Computed values

* LaTaO4 in Cmmm: PBEsol theoretical density 7.279 g/cm^3, mean nearest-neighbour distance 2.049 Å, lattice parameter a 7.232 Å, unit-cell parameter b 7.412 Å, cell parameter along the c axis 3.267 Å, ⟨d⟩ from the La site to its 6 NNs 2.374 Å